An In atom (bonded to 6 O; 3.44 Å from the defect) at an O vacancy (charge 0; the missing O was bonded to 1 In and 2 Ga; nearest metals Ga at 1.6 Å, Ga at 1.6 Å, In at 2.7 Å, Ga at 3.2 Å and Zn at 3.3 Å) in amorphous In-Ga-Zn-O (In:Ga:Zn = 2:1:2) was studied in HSE06 on r2SCAN geometries (remark: such values missed their lab check, which had only other elements; a learned potential made the glass), where its ¹¹⁵In NQCC (C_Q) equals -202 MHz. An In atom (bonded to 5 O; 3.66 Å from the defect) at interstitial H (charge +1; as a hydroxyl; nearest metals Ga at 2.4 Å, Zn at 2.5 Å, Ga at 2.7 Å, Ga at 3.4 Å and Zn at 3.5 Å) in amorphous InGaZnO4 with a low mass density of 5.24 g cm⁻³ was studied in HSE06 on r2SCAN geometries (remark: such values missed their lab check, which had only other elements; a learned potential made the glass), where its ¹¹⁵In NQCC (C_Q) equals -407 MHz. An In atom (bonded to 5 O and 1 H; to 6 O without the defect; 1.99 Å from the defect) at an O vacancy holding two H (charge 0; as two H on metals; the missing O was bonded to 1 In and 3 Zn; nearest metals Zn at 1.9 Å, Zn at 2.1 Å, Zn at 2.2 Å, In at 2.3 Å and Zn at 3.0 Å) in amorphous In-Zn mixed oxide with a molar In-to-Zn ratio of 1:3 was studied in HSE06 on r2SCAN geometries (remark: such values missed their lab check, which had only other elements; a learned potential made the glass), where its ¹¹⁵In NQCC (C_Q) equals -160 MHz. An In atom (bonded to 6 O; 2.49 Å from the defect) at interstitial H (charge -1; as a hydroxyl; nearest metals In at 2.5 Å, Zn at 2.7 Å, In at 2.7 Å, In at 2.8 Å and In at 3.1 Å) in amorphous In-Ga-Zn-O (In:Ga:Zn = 3:1:1) was studied in DFT-r2SCAN (remark: such values missed their lab check, which had only other elements; a learned potential made the glass; it may ionize in a larger cell; metals trap two of the electrons, and in HSE06 such forms are almost never as stable as charge +1; includes a lasting rearrangement of the glass), where its ¹¹⁵In NQCC (C_Q) equals -139 MHz and its electric-field-gradient (EFG) asymmetry η equals 0.59. Within DFT-r2SCAN, an In atom (bonded to 6 O; to 5 O without the defect; 3.80 Å from the defect) at an O vacancy holding one H (charge +1; as H on metal; the missing O was bonded to 4 In; nearest metals In at 2.1 Å, In at 2.2 Å, In at 2.3 Å, In at 2.6 Å and In at 3.5 Å) in amorphous In-Ga-Zn-O (In:Ga:Zn = 10:1:1) (remark: such values missed their lab check, which had only other elements; a learned potential made the glass; the sign means little, as η is near 1) is found to have a ¹¹⁵In NQCC (C_Q) of -350 MHz and an electric-field-gradient (EFG) asymmetry η of 0.91. Within HSE06 on r2SCAN geometries, an In atom (bonded to 6 O; 3.57 Å from the defect) at an O vacancy holding one H (charge +1; as H on metal; the missing O was bonded to 2 In and 1 Ga; nearest metals Ga at 1.9 Å, In at 2.0 Å, In at 2.1 Å, Ga at 3.4 Å and In at 3.6 Å) in amorphous In-Ga oxide (In:Ga = 2:1) (remark: such values missed their lab check, which had only other elements; a learned potential made the glass; the sign means little, as η is near 1) is found to have a ¹¹⁵In NQCC (C_Q) of -169 MHz. An In atom (bonded to 5 O at 2.08 to 2.28 Å) (the higher in coupling of 2 such) in amorphous In-Zn mixed oxide with a molar In-to-Zn ratio of 5:1 (defect-free, quenched sample 1) was studied in r2SCAN with semicore states (remark: such values missed their lab check, which had only other elements; a learned potential made the glass), where its ¹¹⁵In NQCC (C_Q) equals 255 MHz. Within HSE06 on r2SCAN geometries, an In atom (bonded to 6 O; 3.56 Å from the defect) at interstitial H (charge -1; as a hydroxyl; nearest metals In at 2.3 Å, In at 2.6 Å, In at 2.7 Å, In at 2.8 Å and In at 3.0 Å) in glassy In2O3 (remark: such values missed their lab check, which had only other elements; a learned potential made the glass; it may ionize in a larger cell; metals trap two of the electrons, and in HSE06 such forms are almost never as stable as charge +1; includes a lasting rearrangement of the glass) is found to have a ¹¹⁵In NQCC (C_Q) of 331 MHz. An In atom (bonded to 6 O; 3.40 Å from the defect) at an O vacancy (charge 0; the missing O was bonded to 1 In and 3 Zn; nearest metals In at 1.5 Å, Zn at 1.7 Å, Zn at 2.4 Å, Zn at 2.4 Å and In at 3.4 Å) in amorphous In-Zn mixed oxide with a molar In-to-Zn ratio of 1:1 was studied in LAK on r2SCAN geometries (remark: such values missed their lab check, which had only other elements; a learned potential made the glass), where its ¹¹⁵In NQCC (C_Q) equals 243 MHz. An In atom (bonded to 5 O at 2.06 to 2.37 Å) in amorphous In-Ga-Zn-O (In:Ga:Zn = 3:1:2) (defect-free, quenched sample 5) was studied in HSE06 on r2SCAN geometries (remark: such values missed their lab check, which had only other elements; a learned potential made the glass), where its ¹¹⁵In NQCC (C_Q) equals -180 MHz. An In atom (bonded to 6 O; 3.66 Å from the defect) at an O vacancy holding two H (charge +2; as one H on metal and a hydroxyl; the missing O was bonded to 2 In and 2 Ga; nearest metals Ga at 2.0 Å, In at 2.2 Å, Ga at 2.2 Å, In at 2.7 Å and Ga at 3.4 Å) in amorphous In-Ga mixed oxide with a molar In-to-Ga ratio of 3:1 was studied in LAK on r2SCAN geometries (remark: such values missed their lab check, which had only other elements; a learned potential made the glass), where its ¹¹⁵In NQCC (C_Q) equals -86 MHz. Within DFT-r2SCAN, an In atom (bonded to 6 O; 3.52 Å from the defect) at interstitial H (charge -1; as H on metal; nearest metals In at 1.9 Å, Zn at 1.9 Å, Zn at 3.0 Å, In at 3.1 Å and In at 3.3 Å) in amorphous In-Ga-Zn-O (In:Ga:Zn = 5:1:6) (remark: such values missed their lab check, which had only other elements; a learned potential made the glass; usually not the lowest form at this charge; the sign means little, as η is near 1) is found to have a ¹¹⁵In NQCC (C_Q) of 145 MHz and an electric-field-gradient (EFG) asymmetry η of 0.90. Within HSE06 on r2SCAN geometries, an In atom (bonded to 5 O; to 6 O without the defect; 2.31 Å from the defect) at an O vacancy (charge +2; the missing O was bonded to 3 In and 1 Ga; nearest metals In at 2.3 Å, In at 2.3 Å, Ga at 2.5 Å, In at 2.6 Å and In at 3.4 Å) in amorphous In-Ga-Zn-O (In:Ga:Zn = 5:1:3) (remark: such values missed their lab check, which had only other elements; a learned potential made the glass) is found to have a ¹¹⁵In NQCC (C_Q) of 121 MHz. Within DFT-r2SCAN, an In atom (bonded to 6 O at 2.17 to 2.24 Å) in amorphous In-Ga mixed oxide with a molar In-to-Ga ratio of 1:1 (defect-free, quenched sample 3) (remark: such values missed their lab check, which had only other elements; a learned potential made the glass; the sign means little, as η is near 1) is found to have a ¹¹⁵In NQCC (C_Q) of -143 MHz and an electric-field-gradient (EFG) asymmetry η of 0.97. An In atom (bonded to 6 O; 3.77 Å from the defect) at an O vacancy holding one H (charge +1; as H on metal; the missing O was bonded to 1 In and 3 Ga; nearest metals Ga at 1.6 Å, Ga at 2.3 Å, In at 2.4 Å, Ga at 2.5 Å and Ga at 3.1 Å) in amorphous In-Ga-Zn oxide (In:Ga:Zn = 1:3:2) was studied in DFT-r2SCAN (remark: such values missed their lab check, which had only other elements; a learned potential made the glass), where its ¹¹⁵In NQCC (C_Q) equals 152 MHz and its electric-field-gradient (EFG) asymmetry η equals 0.38. An In atom (bonded to 4 O; to 5 O without the defect; 2.61 Å from the defect) at an O vacancy holding one H (charge +1; as H on metal; the missing O was bonded to 2 In and 1 Zn; nearest metals In at 1.9 Å, Zn at 2.3 Å, In at 2.6 Å, Ga at 2.9 Å and Ga at 3.3 Å) in amorphous In-Ga-Zn oxide (In:Ga:Zn = 3:2:1) was studied in LAK on r2SCAN geometries (remark: such values missed their lab check, which had only other elements; a learned potential made the glass; includes a lasting rearrangement of the glass), where its ¹¹⁵In NQCC (C_Q) equals 195 MHz. An In atom (bonded to 5 O; to 4 O without the defect; 3.01 Å from the defect) at interstitial H (charge +1; as a hydroxyl; nearest metals Ga at 2.4 Å, In at 2.6 Å, In at 2.7 Å, In at 3.0 Å and Ga at 3.3 Å) in amorphous In-Ga-Zn oxide (In:Ga:Zn = 2:2:1) was studied in LAK on r2SCAN geometries (remark: such values missed their lab check, which had only other elements; a learned potential made the glass; includes a lasting rearrangement of the glass), where its ¹¹⁵In NQCC (C_Q) equals -217 MHz. Within DFT-r2SCAN, an In atom (bonded to 5 O; to 6 O without the defect; 2.55 Å from the defect) at interstitial H (charge -1; as a hydroxyl; nearest metals In at 2.6 Å, In at 2.6 Å, Ga at 2.6 Å, In at 3.0 Å and In at 3.1 Å) in amorphous In-Ga-Zn-O (In:Ga:Zn = 2:1:1) (remark: such values missed their lab check, which had only other elements; a learned potential made the glass; it may ionize in a larger cell; metals trap two of the electrons, and in HSE06 such forms are almost never as stable as charge +1; includes a lasting rearrangement of the glass) is found to have a ¹¹⁵In NQCC (C_Q) of -196 MHz and an electric-field-gradient (EFG) asymmetry η of 0.87. Within HSE06 on r2SCAN geometries, an In atom (bonded to 5 O; 3.93 Å from the defect) at an O vacancy holding one H (charge -1; as H on metal; the missing O was bonded to 1 In and 3 Zn; nearest metals Ga at 1.5 Å, In at 1.8 Å, Zn at 2.5 Å, Zn at 2.6 Å and Zn at 3.3 Å) in amorphous In-Ga-Zn-O (In:Ga:Zn = 1:1:4) (remark: such values missed their lab check, which had only other elements; a learned potential made the glass; metals trap two of the electrons, and in HSE06 such forms are almost never as stable as charge +1) is found to have a ¹¹⁵In NQCC (C_Q) of -188 MHz. Within HSE06 on r2SCAN geometries, an In atom (neighbours O at 2.06, 2.11, 2.14, 2.17 and 2.20 Å; nearest metal Zn at 2.99 Å; 2.36 Å from the defect) at an O vacancy (charge +2; the missing O was bonded to 3 In and 2 Zn; nearest metals Zn at 2.2 Å, In at 2.4 Å, In at 2.4 Å, Zn at 2.4 Å and In at 2.6 Å) in amorphous In-Zn mixed oxide with a molar In-to-Zn ratio of 1:2 (remark: such values missed their lab check, which had only other elements; a learned potential made the glass) is found to have a ¹¹⁵In NQCC (C_Q) of 244 MHz and an electric-field-gradient (EFG) asymmetry η of 0.86. Within r2SCAN with semicore states, an In atom (bonded to 5 O at 2.01 to 2.32 Å) in amorphous In-Ga-Zn-O (In:Ga:Zn = 2:3:1) (defect-free, quenched sample 1) (remark: such values missed their lab check, which had only other elements; a learned potential made the glass) is found to have a ¹¹⁵In NQCC (C_Q) of -233 MHz. An In atom (bonded to 6 O; 2.77 Å from the defect) (the lower in coupling of 2 such) at interstitial H (charge -1; as a hydroxyl; nearest metals Zn at 2.4 Å, Zn at 2.6 Å, Ga at 2.7 Å, In at 2.8 Å and In at 2.8 Å) in amorphous In-Ga-Zn-O (In:Ga:Zn = 4:2:3) was studied in DFT-r2SCAN (remark: such values missed their lab check, which had only other elements; a learned potential made the glass; metals trap two of the electrons, and in HSE06 such forms are almost never as stable as charge +1), where its ¹¹⁵In NQCC (C_Q) equals -174 MHz and its electric-field-gradient (EFG) asymmetry η equals 0.21.